compound	space group	functional	ε2^inter(3 eV)	ε2^inter(5 eV)
Sc3TiRu4	P4/mmm, #123	r²SCAN	20	13